{"compound": "AgNbWO6", "space_group": "P-31c", "method": "r²SCAN", "remark": "has imaginary modes; without LO-TO splitting", "top zone-centre optical mode [1/cm]": 787}
{"compound": "chromium oxide trifluoride", "space_group": "P41, tetragonal", "method": "r2SCAN+U and HSE06", "frequency of the strongest IR mode [1/cm]": 617, "IR intensity of the most intense mode [km/mol]": 484, "sum of IR intensities [km/mol]": 1769, "frequency of the highest polar LO mode [1/cm]": 1096}
{"compound": "Pb2MgWO6", "space_group": "Fm-3m", "system": "holes", "method": "HSE06 with spin–orbit coupling", "thermoelectric power (TEP) at 600 K with doping of 1e+18 per cubic centimetre [μV K⁻¹]": 596, "thermoelectric power (TEP) at 600 K with doping of 1e+19 per cubic centimetre [μV K⁻¹]": 399, "thermoelectric power (TEP) at 600 K with doping of 1e+20 per cubic centimetre [μV K⁻¹]": 209, "thermoelectric power (TEP) at 600 K with doping of 1e+21 per cubic centimetre [μV K⁻¹]": 64}
{"compound": "F12 In2 O1 Zr3", "space_group": "R-3m, rhombohedral", "method": "r²SCAN", "remark": "without LO-TO splitting", "top zone-centre optical mode [1/cm]": 659}
{"compound": "N1 O1 P1 Th2", "space_group": "P3m1, trigonal", "method": "r²SCAN", "Th-projected mean phonon frequency [1/cm]": 120, "P-projected mean phonon frequency [1/cm]": 252, "O-projected mean phonon frequency [1/cm]": 358, "N-projected mean phonon frequency [1/cm]": 421}
{"compound": "Cu2 K1 Se2", "space_group": "I4/mmm, tetragonal", "method": "r²SCAN", "calculated Eg [eV]": 0.00}
{"compound": "Ba3 Mg2 Sb4", "space_group": "C2/m, monoclinic", "method": "HSE06 with spin–orbit coupling", "intrinsic σ/τ at 300 K [×10¹⁸ per Ω m s]": 4.0, "intrinsic σ/τ at 600 K [×10¹⁸ per Ω m s]": 7.3, "intrinsic σ/τ at 900 K [×10¹⁸ per Ω m s]": 10}
{"compound": "InTe2Se", "space_group": "P21/m", "method": "r2SCAN with spin–orbit coupling", "remark": "The undoped crystal's own electrons and holes change the coefficient by 10 μV/K or more up to 10²¹ per cm³ at 300 K, up to 10²¹ at 600 K and up to 10²¹ at 900 K, and the second set's often at heavier doping and lower temperature too. Those values, of which some even have their sign reversed, hang on the overlap, and on giving electrons and holes the same relaxation time. r2SCAN can close a real gap", "intrinsic σ/τ at 300 K [×10¹⁸ per Ω m s]": 740, "intrinsic σ/τ at 600 K [×10¹⁸ per Ω m s]": 730, "intrinsic σ/τ at 900 K [×10¹⁸ per Ω m s]": 730}
{"compound": "Y3HfN4", "space_group": "Cmmm", "method": "r²SCAN", "Tc using a Morel–Anderson pseudopotential μ* of 0.10 [K]": 0.41, "Tc using a Morel–Anderson pseudopotential μ* of 0.16 [K]": 0.00}
{"compound": "Ni4 W1", "space_group": "I4/m, tetragonal", "method": "r²SCAN", "dω_max/dP [cm-1/GPa]": 2.1, "−∂ln ν/∂ln V for the topmost phonon mode": 2.05, "minimum phonon Gruneisen parameter with a low-frequency cutoff of 50 cm-1": 1.63, "K [GPa]": 262}
{"compound": "Fe1 O6 Ta1 Ti1", "space_group": "P42nm, tetragonal", "method": "r2SCAN+U", "root-mean-square displacement of oxygen along the c axis at 298 K [Å]": 0.066, "rms thermal displacement of O atoms normal to the c axis at 298 K [Å]": 0.074}
{"compound": "lead telluride", "space_group": "P63/mmc, hexagonal", "system": "valence-band holes", "method": "HSE06 with spin–orbit coupling", "thermoelectric power (TEP) at 600 K with doping of 1e+18 per cubic centimetre [μV K⁻¹]": 5, "thermoelectric power (TEP) at 600 K with doping of 1e+19 per cubic centimetre [μV K⁻¹]": 15, "thermoelectric power (TEP) at 600 K with doping of 1e+20 per cubic centimetre [μV K⁻¹]": 93, "thermoelectric power (TEP) at 600 K with doping of 1e+21 per cubic centimetre [μV K⁻¹]": 112}
{"compound": "O11 Sn4 Sr4", "space_group": "P1, triclinic", "method": "HSE06 with spin–orbit coupling", "intrinsic σ/τ at 900 K [×10¹⁸ per Ω m s]": 5e-05}
{"compound": "C4 Fe1 Sc3", "space_group": "Immm, orthorhombic", "method": "r²SCAN", "formation enthalpy [eV/atom]": -0.50}
{"compound": "thorium triselenide", "space_group": "P21/m, monoclinic", "system": "T = 300 K", "method": "r2SCAN+rVV10", "a-axis lattice thermal conductivity [W/mK]": 3.2, "lattice thermal conductivity along [010] [W/mK]": 4.7, "lattice thermal conductivity along [001] [W/mK]": 0.75}
{"compound": "bradleyite (Na3Mg(CO3)(PO4))", "method": "r²SCAN", "dω_max/dP [cm-1/GPa]": 6.2, "−∂ln ν/∂ln V for the topmost phonon mode": 0.27, "minimum phonon Gruneisen parameter with a low-frequency cutoff of 50 cm-1": -0.9, "K [GPa]": 67}
{"compound": "La5B2N6", "space_group": "C2/m", "method": "r²SCAN", "temperature coefficient of resistivity at 300 K [% per K]": 0.43, "ρ(77 K) [μΩ-cm]": 5.8, "resistivity of a 8 nm nanowire along the most favorable of the three axes at 300 K [μΩ-cm]": 65, "current-weighted MFP at 300 K [nm]": 12, "τ_Drude (300 K) [fs]": 24, "electronic thermal conductivity κe at 300 K estimated using the Wiedemann-Franz law [W/mK]": 13}
{"compound": "Ga2 Se2 Te1", "space_group": "I41md, tetragonal", "method": "r2SCAN with spin–orbit coupling", "Seebeck coefficient along a at zero doping and T = 900 K [μV K⁻¹]": -657, "thermoelectric power of the undoped crystal parallel to the c axis at 900 K [μV K⁻¹]": -754}
{"compound": "As4 Cd1 In4 S1", "space_group": "R3m, rhombohedral", "system": "T = 600 K", "method": "r2SCAN+rVV10", "median mean free path of heat-carrying phonons [nm]": 92, "median heat-carrier speed [km s⁻¹]": 2.0, "κ-weighted median phonon relaxation time [ps]": 41}
{"compound": "Be4 Se1 Te3", "space_group": "P-4m2, tetragonal", "system": "valence-band holes", "method": "r2SCAN with spin–orbit coupling", "peak thermoelectric power factor per relaxation time at 300 K [×10¹⁰ W/(m K² s)]": 5.3, "peak thermoelectric power factor per relaxation time at 600 K [×10¹⁰ W/(m K² s)]": 16, "peak thermoelectric power factor per relaxation time at 900 K [×10¹⁰ W/(m K² s)]": 27}
{"compound": "indium monosulfide", "space_group": "R-3m, rhombohedral", "system": "T = 600 K", "method": "r2SCAN+rVV10", "a-axis lattice thermal conductivity [W/mK]": 6.0, "lattice thermal conductivity along [010] [W/mK]": 6.0, "lattice thermal conductivity along [001] [W/mK]": 0.99}
{"compound": "Mn1 O4 Sn1", "space_group": "Cmmm, orthorhombic", "system": "T = 300 K", "method": "r2SCAN+U", "median speed of the phonons responsible for heat conduction along the easiest heat-flow direction [km s⁻¹]": 3.6, "median lifetime of phonons carrying heat along the best-conducting direction [ps]": 11}
{"compound": "ZnIn2GeN4", "space_group": "I-42m", "method": "r²SCAN", "most intense Raman peak [1/cm]": 522, "area percentage of the strongest Raman peak": 71, "Raman scattering efficiency of the most intense mode [×10⁻⁹ per cm per sr]": 1800, "spectrally integrated Raman efficiency (all bands) [×10⁻⁹ per cm per sr]": 2500, "Tr(ε∞)/3": 7.02}
{"compound": "As3 O9 Y1", "space_group": "Cc, monoclinic", "method": "r²SCAN", "remark": "signs depend on the cell's orientation", "piezoelectric strain coefficient d31 [pC/N]": -1.8, "piezoelectric strain coefficient d32 [pC/N]": 4.5, "piezoelectric strain coefficient d33 [pC/N]": -3.7, "piezoelectric strain coefficient d35 [pC/N]": -6.8}
{"compound": "K2 Mn1 O7 V2", "space_group": "P-421m, tetragonal", "method": "r2SCAN+U and HSE06", "remark": "signs depend on the cell's orientation", "piezoelectric strain coefficient d14 [pC/N]": 0.9, "piezoelectric strain coefficient d36 [pC/N]": -5.6}
{"compound": "potassium electro-sodalite (K4Al3Si3O12)", "system": "T = 300 K", "method": "r²SCAN", "frequency below which phonons contribute 50% of κL [1/cm]": 59, "frequency below which phonons contribute 90% of κL [1/cm]": 411}
{"compound": "ZnInGaSe4", "space_group": "I-4", "method": "r2SCAN+rVV10 and r2SCAN", "max. longitudinal piezo coefficient e [C/m²]": 0.19, "piezoelectric coefficient d33 maximized over crystal orientation [pC/N]": 2.8, "maximum piezoelectric strain constant in shear [pC/N]": 5.2, "magnitude of the piezoelectric charge constant under hydrostatic pressure [pC/N]": 0.0, "highest longitudinal piezoelectric coefficient g [mV m/N]": 31.2, "largest squared electromechanical coupling coefficient for thickness vibration [%]": 0.4}
{"compound": "PrOs2B2", "space_group": "Fddd", "method": "r²SCAN", "remark": "without LO-TO splitting", "top zone-centre optical mode [1/cm]": 786}
{"compound": "Ge2 Li4 N6 Sr3", "space_group": "C2/m, monoclinic", "method": "r²SCAN", "average self-force constant of Li [N/m]": 80, "average self-force constant of Sr [N/m]": 103, "average self-force constant of Ge [N/m]": 403, "average self-force constant of N [N/m]": 189}
{"compound": "strontium nitride bromide", "space_group": "R-3m, rhombohedral", "system": "T = 300 K", "method": "r²SCAN", "intragrain lattice thermal conductivity along a for a grain size of 100 nm [W/mK]": 3.5, "κL along b in a single 100 nm grain [W/mK]": 3.5, "lattice thermal conductivity along the c axis within a single 100 nm grain [W/mK]": 1.9}
{"compound": "Ni2 O4 Sr1", "space_group": "P21/m, monoclinic", "system": "T = 300 K", "method": "r2SCAN+U", "phononic part of the thermal conductivity [W/mK]": 5.3, "lattice thermal conductivity without isotope scattering [W/mK]": 5.3, "lattice thermal conductivity at a grain size of 100 nm [W/mK]": 4.1, "thermal diffusivity due to phonons [mm²/s]": 2.0, "constant-volume heat capacity [MJ/(m³ K)]": 2.66, "specific-heat-weighted anharmonic phonon linewidth in percent of frequency": 1.9}
{"compound": "silica", "space_group": "I-42d, tetragonal", "system": "valence-band holes", "method": "r2SCAN with spin–orbit coupling", "thermoelectric power (TEP) at 900 K with doping of 1e+18 per cubic centimetre [μV K⁻¹]": 896, "thermoelectric power (TEP) at 900 K with doping of 1e+19 per cubic centimetre [μV K⁻¹]": 698, "thermoelectric power (TEP) at 900 K with doping of 1e+20 per cubic centimetre [μV K⁻¹]": 500, "thermoelectric power (TEP) at 900 K with doping of 1e+21 per cubic centimetre [μV K⁻¹]": 304}